Simulation summary

Calculations on a parallel bilayer of WSi2N4 on MoSi2N4 midway between AbBcBbA BcCaCcB and AbBcBbA CaAbAaC stacking (sites lettered from the bottom, anions in capitals, strained to a common lattice) with rev-vdW-DF2 (remark: not checked against measurements; sensitive to the choice of valence shells) yield an energy relative to AbBcBbA BcCaCcB stacking of 11.45 meV per unit cell and an interlayer spacing between the facing atomic planes of 3.079 Å.